First-principles data

r2SCAN+U run on SrBiFeTiO6 (space group R3) finished: calculated bandgap = 2.4 eV
HSE06 run on ordered Ge0.5Si0.5 (space group P3112, No. 151) finished: calculated bandgap = 1.9 eV [lab value: Ge0.5Si0.5 (alloy, amorphous): optical gap 1.45 eV (film, hydrogenated a-Si,Ge:H, about 50 at.% Ge, glow discharge, Tauc plot)]
r2SCAN run on Li2Si2O5 (space group Pbcn) finished: calculated bandgap = 6.1 eV
HSE06 run on CdZn2Sb3 (space group P21/c) finished: calculated bandgap = 0.7 eV